Calculated properties

Be16Si16As31N in C2 by r2SCANh → calculated band gap 1.70 eV
sulvanite NbCu<sub>3</sub>Te<sub>4</sub> by r2SCANh → calculated band gap 1.64 eV